DFT results

| Crystal | Symmetry | System | Functional | Remark | Angle of the motion from the c axis (for the defect's Si) [degrees] |
|---|---|---|---|---|---|
| wurtzite GaN | P63mc | Si on Ga's site next to a vacancy of Ga, charge -2, C1 symmetry, local vibrational mode: the 4th highest of 6 found about its light atoms, in a phonon gap | r2SCAN | the defect has a further local mode, which wasn't calculated | 78 |